Calculated properties

amorphous oxide with a metal composition of In:Ga:Zn = 1:3:6, Zn atom (neighbours O at 1.90, 2.13, 2.15 and 2.41 Å; nearest metal Ga at 2.72 Å; 1.62 Å from the defect) at an O vacancy (charge +1; the missing O was bonded to 1 Ga and 2 Zn; nearest metals Zn at 1.6 Å, Ga at 1.8 Å, Zn at 2.4 Å, Zn at 2.6 Å and Ga at 2.8 Å) | HSE06 on r²SCAN geometries (remark: not checked against measurements; a learned potential made the glass; the isotropic part lacks core polarization; this form is never the stable one in HSE06) | zinc-67 isotropic hyperfine constant: 207 MHz | principal value of A(⁶⁷Zn) with the smallest magnitude: 197 MHz | ⁶⁷Zn hyperfine coupling A_yy (intermediate-magnitude principal value): 201 MHz | principal value of A(⁶⁷Zn) with the largest magnitude: 222 MHz
reaction Si(OH)3-SiH3 + HF2⁻ (Si-Si cleavage, aqueous, Si cluster model), 3 added explicit waters, c(etchant) = 1 mol/L, along the associative path | LC-ωPBE-D3(BJ)/SMD//B3LYP-D4 (remark: this method missed its lab check) | ΔG_RC relative to isolated reactants (T = 25 °C): 14.1 kJ mol⁻¹ | Gibbs free energy change at 25 °C from the separated reactants to transition state 1 (Si-F bond-forming step): 53.9 kJ mol⁻¹ | ΔG(INT) vs. separated reactants (adduct, 25 °C): 34.8 kJ mol⁻¹ | Gibbs free energy of TS2 (Si–Si cleavage and H transfer) relative to the separated reactants at 25 °C: 69.6 kJ mol⁻¹ | G(product complex) − G(separated reactants) at 25 °C: -106.0 kJ mol⁻¹
Li interstitial in a-MgSiO3, E_F at midgap | DD-PBE0 on r²SCAN geometries (remark: not checked against measurements; a learned potential made the glass) | stable charge state q: 1 e
amorphous Ta2O5 surface bearing 4.7 OH groups per nm², reaction O-H* + Hf(NMe2)4 → O-Hf(NMe2)3* + HNMe2 (Hf(NMe2)4 = tetrakis(dimethylamido)hafnium) at a full inhibitor layer of butanethiol (bound by BuSH + OH* → C4H9S* + H2O; 3.1 per nm²), less one molecule per cell,, at a gas pressure of 10 Pa, in a 1.27 nm² simulation cell | transition-state theory on ωB97M-V//r²SCAN+rVV10 (remark: not checked against measurements; an upper limit; one patch of a glass that a learned potential made; the slab has a lower form; with estimated vibrations) | lg of the reactive collision probability at the surface at 250 °C: 0.0
Cu interstitial in a-ZnSnO3, q = -1 e, Fermi level in mid-gap, arithmetic mean over the global-minimum sites of the cells | DD-PBE0 on r²SCAN geometries (remark: not checked against measurements; a learned potential made the glass; charge or spin leaves the guest in some cells; an electronic state is unsure) | solution energy relative to a free Cu atom: -1.29 eV
the reaction IrCl(CO)3* + H* → Ir(CO)3* + HCl* on Ir(111) | rev-vdW-DF2 (remark: this method missed its lab check) | ΔE‡ from the separately adsorbed reactants: 1.10 eV
Si in Fd-3m, recoiling Si atom, bonded to 4 Si, 144-atom cell at 0 K, kicked along [-1 0.03 0.54], 40° from pointing at a bonded neighbour, on a line that passes 1.1 Å from the Si atom 3.7 Å ahead | r²SCAN molecular dynamics | highest kinetic energy reached by any atom except the primary knock-on atom after a recoil of 20.6 eV: 4.9 eV | highest kinetic energy reached by any atom except the primary knock-on atom after a recoil of 22.6 eV: 6.2 eV | highest kinetic energy reached by any atom except the primary knock-on atom after a recoil of 24.8 eV: 7.9 eV | highest kinetic energy reached by any atom except the primary knock-on atom after a recoil of 29.7 eV: 11.6 eV | highest kinetic energy reached by any atom except the primary knock-on atom after a recoil of 32.6 eV: 13.9 eV | highest kinetic energy reached by any atom except the primary knock-on atom after a recoil of 35.7 eV: 16.3 eV
Al3Sc in Pm-3m, Mg on Al's site at the antiphase boundary on (111), with a shift of 1/2[1-10] | r²SCAN (VASP) | defect relaxation volume away from the fault, in the bulk-like region: 5.6 Å³